DFT results

We ran DFT (r2SCAN) on AgPt2Mg6 (10-10) (P-3m1) (film 4.0 angstroms in thickness) and found that its surface energy per unit area is 0.94 J/m².

We ran DFT (r2SCAN) on In4Pd5Hf (110) (P4/mmm) (film 7.0 angstroms in thickness) and found that its surface energy per unit area is 0.99 J/m².

We ran N12-SX on RaLi2GeSe4 (100) (I-42m) (film 10.5 angstroms in thickness) (remark: doubtful: it includes the strain energy of another functional's geometry) and found that its surface energy per unit area is 0.35 J/m².

We ran hybrid DFT (HSE06) on the (100) surface of Na2MgSnSe4 (I-4) (10.3 Å film) (remark: doubtful: it includes the strain energy of another functional's geometry) and found that its surface energy per unit area is 0.32 J/m².

When Heusler AlFe2Mn (110) (film 7.9 angstroms in thickness) is calculated with DFT (PBEsol) (remark: not the ground state), the surface energy per unit area is 2.95 J/m².

We ran DFT (r2SCAN) on the (100) surface of V2MoO6 (P42/mnm) (9.3 Å film) and found that its surface energy per unit area is 0.50 J/m².

When the (010) surface of LaRh6In5 (Cmmm) (6.8 Å film) is calculated with hybrid DFT (HSE06) (remark: doubtful: it includes the strain energy of another functional's geometry), the surface energy per unit area is 1.39 J/m².

We ran AM05 on Ta2Zr3C5 (100) (C2/m) (film 18.7 angstroms in thickness) (remark: doubtful: it includes the strain energy of another functional's geometry) and found that its surface energy per unit area is 4.36 J/m².

We ran DFT (PBEsol) on SnSc2MgO6 (10-10) (P-3m1) (film 11.6 angstroms in thickness) and found that its surface energy per unit area is 0.77 J/m².

We ran PET-MAD-S 1.6 (machine-learned potential) on Ti2Te (101) (I4/mmm) (film 13.0 angstroms in thickness) and found that its surface energy per unit area is 1.65 J/m².

We ran WC on the (110) surface of GaSn2Bi (I-42d) (4.5 Å film) (remark: doubtful: it includes the strain energy of another functional's geometry) and found that its surface energy per unit area is 0.44 J/m².

We ran r²SCAN+SOC on InPtMg2Sr (100) (I4mm) (film 13.1 angstroms in thickness) (remark: doubtful: it includes the strain energy of another functional's geometry) and found that its surface energy per unit area is 0.84 J/m².

We ran r²SCAN+rVV10 on ordered YTe0.5S0.5 (11-20) (R3m) (film 7.9 angstroms in thickness) and found that its surface energy per unit area is 1.19 J/m².

When the (100) surface of Ag2Cu5 (I4/mmm) (6.9 Å film) is calculated with EAM (force field), the surface energy per unit area is 1.27 J/m².

When Sn5S6 (110) (C2/m) (film 11.8 angstroms in thickness) is calculated with SOGGA (remark: doubtful: it includes the strain energy of another functional's geometry), the surface energy per unit area is 0.15 J/m².

We ran r²SCAN+SOC on AlWTaTi (110) (F-43m) (film 4.5 angstroms in thickness) and found that its surface energy per unit area is 2.46 J/m².

We ran hybrid DFT (HSE06) on Ga3RhCa (100) (I4mm) (film 6.3 angstroms in thickness) (remark: doubtful: it includes the strain energy of another functional's geometry) and found that its surface energy per unit area is 1.01 J/m².

When ReLa2O5 (100) (I4/m) (film 8.9 angstroms in thickness) is calculated with optPBE-vdW (remark: doubtful: it includes the strain energy of another functional's geometry), the surface energy per unit area is 1.34 J/m².

When the (100) surface of Y2HfRh2 (P4/mbm) (10.4 Å film) is calculated with MACE-MPA-0 (machine-learned potential), the surface energy per unit area is 1.38 J/m².

We ran DFT (PBEsol) on Ga4NP2As (010) (Cm) (film 5.6 angstroms in thickness) and found that its surface energy per unit area is 0.81 J/m².

We ran r²SCAN+D3(BJ) on the (010) surface of Sr2CaAu (Pnma) (10.3 Å film) and found that its surface energy per unit area is 0.53 J/m².

When ordered GaP0.2As0.6Sb0.2 (010) (Imm2) (film 4.0 angstroms in thickness) is calculated with DFT (r2SCAN), the surface energy per unit area is 0.55 J/m².

We ran hybrid DFT (HSE06) on AlCuFeTi (110) (F-43m) (film 12.4 angstroms in thickness) (remark: doubtful: it includes the strain energy of another functional's geometry) and found that its surface energy per unit area is 2.07 J/m².

When NbZrN (100) (P4/nmm) (film 6.6 angstroms in thickness) is calculated with hybrid DFT (HSE06) (remark: doubtful: it includes the strain energy of another functional's geometry), the surface energy per unit area is 2.50 J/m².